DFT results

Within DFT-PBEsol, the (010) surface of Ta5Rh (space group Cmmm) (13.6 Å film) is found to have a work function of 4.81 eV.